First-principles data

With r²SCAN, we obtain for Ga3PtMg3Ge2 (#189) a nearest neighbours (Ga–Ge) of 2.59 Å, a nearest neighbours (Pt–Ga) of 2.61 Å and a nearest neighbours (Mg–Pt) of 2.70 Å. Calculations on ZnKCsH4 (#63) with r²SCAN yield a nearest neighbours (Zn–H) of 1.63 Å, a nearest neighbours (K–H) of 2.77 Å and a nearest neighbours (Cs–H) of 2.98 Å. Calculations on Al3Ta4Y2C3 (#15) with r²SCAN yield a nearest neighbours (Ta–C) of 2.15 Å, a nearest neighbours (Y–C) of 2.50 Å and a nearest neighbours (Al–Al) of 2.80 Å. With r²SCAN, we obtain for Pd2Sc7Se2 (#44) a nearest neighbours (Sc–Pd) of 2.64 Å and a nearest neighbours (Sc–Se) of 2.77 Å. Calculations on RhLi2 (#191) with r²SCAN yield a nearest neighbours (Li–Li) of 2.44 Å and a nearest neighbours (Rh–Rh) of 2.44 Å. Calculations on Cu2SbTe2 (#194) with r2SCAN+rVV10 yield a nearest neighbours (Cu–Te) of 2.63 Å and a nearest neighbours (Cu–Sb) of 2.72 Å. With r²SCAN, we obtain for Rh6Zn2B (Fm-3m) a nearest neighbours (Rh–B) of 2.02 Å and a nearest neighbours (Rh–Zn) of 2.76 Å. Calculations on Cr3N2 (#12) with r²SCAN yield a nearest neighbours (Cr–N) of 1.97 Å.